- Ta4Mo [R-3m]: DFT-HSE06 cell volume per atom 17.5 A^3/atom
- antiperovskite InLu3N [#221]: DFT-PBEsol electronic density of states near the Fermi level (within about 0.2 eV) 0.363 states/eV per atom, polarization-averaged intraband plasma energy 3.397 eV, directionally averaged resistivity–mean free path product 20.97 10⁻¹⁶ Ω m²
- Hg2Be4S3Se3 [P3m1]: GW (G0W0 from r2SCAN) calculated direct gap Eg,dir 2.145 eV
- Pt2Si2TiZr [#115], -0.8% biaxial strain parallel to (100): r2SCAN+D3(BJ) lowest zone-centre optic mode frequency (negative when imaginary) 106.8 cm^-1, average ε∞ 15.59, static refractive index n(0) averaged over directions 3.948
- As2Ga3InP2 [#160]: DFT-r2SCAN E_f -0.42 eV/atom
- Al3BN4 [#215], at a pressure of 1.5 GPa: RS-DDH calculated electronic band gap 5.16 eV
- Ga5Al2P3Sb4 [R3m], at 3 GPa: PET-OMAD-S+D3(BJ) (machine-learned potential) lowest zone-centre optic mode frequency (negative when imaginary) 24.84 cm^-1
- Ga4HfPt2Zr [#38], at a pressure of 16 GPa: DFT-HSE06 calculated electronic band gap 0.00 eV
- Ca2Co2CSi [C2/m]: DFT-HSE06 cell volume per atom 16.8 A^3/atom
- Al5P2As3 [C2]: r2SCAN+D3(BJ)-ATM orientationally averaged effective hole mass (harmonic average) 0.308 mₑ
- BaCu2S2 [#141], -3% equibiaxial strain in (001), other strain components zero: DFT-PBEsol (remark: without LO-TO splitting) maximum zone-center phonon frequency (no LO-TO splitting) 412 cm^-1
- Se8Te3W [#166], at a pressure of 3 GPa: r2SCAN+rVV10 lowest zone-centre optic mode frequency (negative when imaginary) 50.72 cm^-1
- Cu2LuO2ScSe2 [#99]: DFT-r2SCAN E_f -2.07 eV/atom
- CGe5SiSn [#8]: BEEF-vdW E_f 0.31 eV/atom
- C5Nb2Si2Zr [#156]: HSEsol cell volume per atom 12.7 A^3/atom
- Al4As2PSb [#25]: PET-OMAD-S (machine-learned potential) (remark: without LO-TO splitting) maximum zone-center phonon frequency (no LO-TO splitting) 409 cm^-1
- Pb3Se4Zn [#121], same cell size and shape as Hg3ZnSe4: DFT-r2SCAN (remark: without LO-TO splitting) maximum zone-center phonon frequency (no LO-TO splitting) 271 cm^-1
- ZrAl2Si2 [P-3m1]: LAK E_f -0.19 eV/atom
- BaGaPd [#129]: DFT-PBEsol lowest zone-centre optic mode frequency (negative when imaginary) 11.71 cm^-1
- GaAl5PAs5 [P3m1], -1.2% biaxial strain in the (0001) plane: DFT-r2SCAN strain component in the direction normal to (0001) 0.516 %
- CaCu2Si2Sr [#99]: DFT-PBEsol elastic stiffness coefficient c33 58.40 GPa, elastic stiffness coefficient c44 35.18 GPa, polarization-averaged intraband plasma energy 4.210 eV, ħω_p,ab 4.965 eV, Drude plasma energy ħω_p along the c axis 1.968 eV, directionally averaged resistivity–mean free path product 15.74 10⁻¹⁶ Ω m²
- MgBe2ZnSe3S [Cm]: DD-RSH-CAM calculated electronic band gap 4.05 eV
- FrH3KRb [#12]: DD-r2SCANH calculated electronic band gap 4.81 eV
- CuPdSr2 [#160], -3% equibiaxial strain in (11-20), other strain components zero: DFT-r2SCAN electronic density of states near the Fermi level (within about 0.2 eV) 0.634 states/eV per atom, average Fermi velocity 4.896 10⁵ m/s, strain energy 11.53 meV/atom, average in-plane stress (σxx + σyy)/2 (tensile > 0) -2.010 GPa
- Br5ClCs6 [#189]: AM05 (remark: doubtful: it includes the strain energy of another functional's geometry) excess enthalpy over a mechanical mixture of P63/mmc CsCl and P63/mmc CsBr 1.871 meV/atom
- Ag3NPd [#221]: DFT (LDA) cell volume per atom 14.3 A^3/atom
- AgAl4Co4Cu [#6]: MS-B86bl electronic density of states near the Fermi level (within about 0.4 eV) 0.575 states/eV per atom, near-EF spin polarization -28.19 %, maximum atom-resolved spin moment 1.372 μB
- As2Ga4InP3 [#160], at a pressure of 1.5 GPa: GFN1-xTB (tight binding) (remark: without LO-TO splitting) maximum zone-center phonon frequency (no LO-TO splitting) 375 cm^-1
- Li2H6PtO6 [P-3], -0.75% biaxial strain in the (0001) plane: rev-vdW-DF2 calculated direct gap Eg,dir 2.805 eV
- NaRbTe [#129]: PET-OMat-S (machine-learned potential) elastic stiffness coefficient c44 7.61 GPa, Poisson's ratio (Voigt–Reuss–Hill average) 0.269, polycrystalline P-wave velocity 2.787 km/s, aggregate shear-wave velocity VS 1.567 km/s, θD from the mean sound velocity 153.8 K
- Pd8Zr [#139]: DFT-PBEsol θD from the mean sound velocity 328.4 K
- Al3AsInP3 [#25], -0.75% biaxial strain parallel to (001): DFT-r2SCAN low-frequency dielectric constant 10.3